DFT results

## MgO (magnesium oxide), point defect Tc_{Mg}, charge +3, spin 1, about D4h symmetry, nucleus: Mg with 6 O at 2.03 to 2.18 Å, 3.06 Å from the atom with the most spin, mean of 8 alike
PBEsol on HSE06 geometries results
quadrupole coupling eQVzz/h of ²⁵Mg: -2.65 MHz
net spin on the atom (in its Voronoi cell): 0.005 electrons